DFT results

formula  symmetry  method  Drude plasma frequency [eV]  Fermi velocity vF (rms) [×10⁵ m/s]  ρλ [×10⁻¹⁶ Ω m²]  smallest intraband plasma frequency [eV]  largest principal value of ωp [eV]  electrical resistivity times electron mean free path (ρ·λ) for transport along the best axis [×10⁻¹⁶ Ω m²]
Hf2 Pd9 Y1  P4/mmm  DFT-r2SCAN  3.54  8.14  33.5  3.40  3.61  30.8